Calculated properties

compound	symmetry	method	computed direct gap Eg^dir [eV]
Lu2Ag2CdS5	C2/m	HSE	2.93
KMgP	P4/nmm	HSE	2.63